DFT results

HSE06 gives Al on Mo's site in 2H-MoSe2 (P63/mmc) (with the pure elements as reservoirs) (remark: a hybrid suits this metal reservoir poorly; not checked against measurements) a formation energy with the Fermi level at midgap of 2.52 eV, a thermodynamically stable charge state at EF = E_VBM + Eg/2 of -1 e, a formation energy in the 0 charge state with the Fermi level at the valence band maximum of 2.71 eV, a formation energy in the -1 charge state with the Fermi level at the valence band maximum of 3.23 eV and a formation energy in the -2 charge state with the Fermi level at the valence band maximum of 4.18 eV.
rev-vdW-DF2 with HSE06 band edges gives a Bᵢ center in GaN (gallium nitride) (each chemical potential set to the energy per atom of the pure element) (remark: a lower state may be missing; an unsure finite-size correction; not checked against measurements) a formation energy with the Fermi level at midgap of 3.29 eV and a thermodynamically stable charge state at EF = E_VBM + Eg/2 of 3 e.
HSE06 predicts that an Alᵢ center in 2H-tungsten diselenide (#194) (each chemical potential set to the energy per atom of the pure element) (remark: a lower state may be missing; not checked against measurements) has a formation energy with the Fermi level at midgap of 2.50 eV, a thermodynamically stable charge state at EF = E_VBM + Eg/2 of 1 e, a formation energy in the +3 charge state with the Fermi level at the valence band maximum of 1.40 eV, a formation energy in the +2 charge state with the Fermi level at the valence band maximum of 1.42 eV and a formation energy in the +1 charge state with the Fermi level at the valence band maximum of 1.74 eV.
r²SCAN+rVV10 with HSE06 band edges predicts that a Naᵢ center in rhombohedral antimony telluride (each chemical potential set to the energy per atom of the pure element) (remark: an unsure finite-size correction; a lower state may be missing; not checked against measurements) has a formation energy with the Fermi level at midgap of -0.90 eV and a thermodynamically stable charge state at EF = E_VBM + Eg/2 of 1 e.